Simulation summary

Task: estimate the r²SCAN result for Si4Sr3 in Immm.
Answer: mean Sr Bader volume 20.8 Å^3 and mean Si Bader volume 29.0 Å^3

Q: What does r²SCAN+rVV10 give for HgKNaSe2 in P2/c?
A: The shortest Hg–Se bond length is 2.44 Å, the shortest Na–Se bond length is 2.90 Å and the shortest K–Se bond length is 3.34 Å.